Computed values

According to transition-state theory on optB88-vdW//r2SCAN+rVV10, the reaction SiH3(NSi2H6) → SiH2(NSi2H6)* + H* on clean TiN(100) surface (1.16 nm² cell, gas at 10 Pa) (remark: r2SCAN+rVV10 missed its lab check on sticking probabilities; assumes that the H is carried off; with estimated vibrations) has a log₁₀ of the net reaction rate per surface site (s⁻¹) at 150 °C, side reactions ignored of 2.5, a log₁₀ of the net reaction rate per surface site (s⁻¹) at 250 °C, side reactions ignored of 3.0, a log₁₀ of the net reaction rate per surface site (s⁻¹) at 350 °C, side reactions ignored of 2.1 and a log₁₀ of the net reaction rate per surface site (s⁻¹) at 450 °C, side reactions ignored of 1.5.
At the PBEsol on r2SCAN geometries level, an interstitial Ba atom in organosilicate glass (SiCOH) with CH3:Si = 1:1 (Fermi level at mid-gap) (remark: not checked against measurements; the glass is a bond-switching model) shows a lowest-energy charge state of 2 e.
At the PBEsol level, a 6-atom Co cluster on bare β-Si3N4(0001) (lowest form found, unreacted with the surface) (remark: the same calculation in r2SCAN+rVV10 missed its lab check; the surface is metastable, as it has a lower form) shows an average adatom–adatom binding energy per atom of the cluster, isolated-adatom reference (positive = attractive) of -0.04 eV, a formation energy per atom with respect to bulk metal of 0.74 eV, a binding energy per atom relative to free atoms (positive = bound) of 5.08 eV, a dissociation energy into adsorbed 4-atom and 2-atom clusters of -0.49 eV and a dissociation energy into adsorbed 3-atom and 3-atom clusters of -0.86 eV.
According to rev-vdW-DF2//r2SCAN+rVV10, ZnEt2 adsorbed on hydroxylated bixbyite In2O3(111), with 3.4 bridging OH per nm² (coverage 0.56 per nm², intact) (remark: not checked against measurements; at best metastable, as a reacted form is lower in r2SCAN+rVV10; a bond of the surface opens) has an E_ads (negative for stable adsorption) of -0.64 eV.
According to HSE06, Se on Si's site in diamond cubic Si in Fd-3m (charge +1, spin 1/2, about Td symmetry, nucleus: Si with 4 Si at 2.35 to 2.36 Å, 3.86 Å from the atom with the most spin, mean of 12 alike) (remark: the isotropic part lacks core polarization) has a weakest principal silicon-29 hyperfine coupling of -3.18 MHz, an intermediate-magnitude principal value of the ²⁹Si hyperfine tensor of -3.38 MHz and a ²⁹Si HF tensor principal value A_ii (largest in magnitude) of -4.67 MHz.
According to r2SCAN+rVV10, one Sb atom on a free-standing trigonal-prismatic (1H) MoS2 monolayer missing two adjacent S atoms from its upper face (remark: this method missed its lab check) has a binding energy at the most stable site, relative to the free atom (positive = bound) of 3.25 eV, a transition-state energy relative to the isolated atom, for passage through the sheet of 3.09 eV, an energy at the most stable site relative to bulk Sb of -0.46 eV, a relative energy of the pass-through transition state (zero: Sb atom in its bulk) of 5.88 eV, an energy change from an adatom on the pristine sheet to the most stable site of -2.97 eV and a relative energy of the pass-through transition state (zero: adatom on pristine sheet) of 3.37 eV.
According to r2SCAN+rVV10, one NH3 molecule on free-standing graphene with a six-atom hole (one ring) (in its physisorption well) (remark: the molecule can also react with the sheet) has a longest N-H bond length in the molecule of 1.017 Å, a maximum atomic displacement in the sheet of 0.03 Å, a net spin moment of 0.00 μB, a size of the largest atomic moment that opposes the main one (in its PAW sphere) of 0.58 μB and a size of the largest atomic moment (in its PAW sphere) of 0.59 μB.
According to rev-vdW-DF2, the reaction CH3CNC* → CH2CNC* + H* on Rh(111) (remark: this method missed its lab check) has an activation barrier relative to the adsorbed reactant of 0.57 eV.
At the r2SCAN+rVV10 level, monoclinic (P21/c) Hf0.25Zr0.75O2 with Ba on 6.25% of the cation sites and compensating vacancies on 3.12% of the O sites (stress-free, one quasi-random Zr23Hf7Ba2O62 cell) shows an effective coordination number around Ba of 5.9, a mean Ba bond length of 2.573 Å, an effective coordination number around Zr of 6.5, a mean Zr bond length of 2.136 Å, an effective coordination number around Hf of 6.7 and a mean Hf bond length of 2.130 Å.
At the r²SCAN level, a Ga atom (bonded to 4 O; 3.93 Å from the defect) at interstitial H (charge -1; as a hydroxyl; nearest metals Zn at 2.3 Å, Zn at 2.4 Å, Ga at 2.5 Å, In at 2.7 Å and In at 3.0 Å) in amorphous indium gallium zinc oxide with an atomic ratio of In:Ga:Zn = 1:2:1 (remark: not checked against measurements; a learned potential made the glass; metals trap two of the electrons, and in HSE06 such forms are almost never as stable as charge +1; without the cell's charged background, about 0.2 eV higher per unit of positive charge; with the core hole its sign may differ) shows an initial-state Ga 1s core-level binding energy shift relative to the Ga average in the defect-free film of 0.10 eV and an initial-state gallium 1s core-electron binding energy minus that of the same atom without the defect of 0.00 eV.
According to r2SCAN-D4//ωB97X-D3(BJ), H⁻ formation from gaseous CH2(SiH3)2 by electron-induced ion-pair dissociation, leaving a rearranged SiH3CH2SiH2⁺ fragment (parent molecule: 1,3-disilapropane) (remark: not checked against measurements) has a thermochemical reaction threshold ΔE(0 K) of 9.73 eV.
According to r2SCAN-D4//ωB97X-D3(BJ), the polar dissociation of gaseous Si(CF3)2 under electron impact (positive ion: rearranged Si(CF3)⁺, negative ion: CF3⁻) (remark: not checked against measurements) has a thermochemical reaction threshold ΔE(0 K) of 7.99 eV.
At the PBE0-D3(BJ)/SMD//B3LYP-D4 with no outer waters and a literature proton hydration energy level, ligand substitution in aqueous medium ([Hf(OH)4(H2O)2] + H⁺ + H2PO2⁻ ⇄ [Hf(H2PO2)(OH)3(H2O)2] + H2O) (ligand, in any protonation state: hypophosphite) (remark: not checked against measurements, and ωB97M-V/SMD's mean absolute error on binding constants is 8.1 log units) shows a log K_eq at 25 °C of 14.3.
According to r²SCAN, the point defect Au_Zn in inverse spinel Zn2SnO4 in P4122 (on the 4c site with 4 O neighbours at a mean 1.99 Å) (remark: the spin is unsure) has a m_loc(Au), q = 0, PAW-sphere projection of 0.47 μB.
At the HSE06 level, self-trapped holes (a peroxide at charge +2) in amorphous InGaZnO4 (cooled at 3 K/ps) (on atoms within a few Å of an O site at the top of the valence band, originally bonded to Ga at 1.86 Å, Zn at 1.88 Å, In at 2.10 Å, Zn at 2.15 Å) (remark: a learned potential made the glass; not checked against measurements, and a related check on crystals missed; one site in one model) shows an E_CBM - E(2+/0) of 1.54 eV and an E(2+/0) - E_VBM of 1.05 eV.
At the rev-vdW-DF2 level, Ag_5 on clean Ge(100)-p(2×2) with buckled dimers (lowest form found, unreacted with the surface) (remark: the same calculation in r2SCAN+rVV10 missed its lab check) shows a formation energy per atom with respect to bulk metal of 0.40 eV, a binding energy per atom relative to free atoms (positive = bound) of 2.37 eV and a dissociation energy into adsorbed 3-atom and 2-atom clusters of 0.48 eV.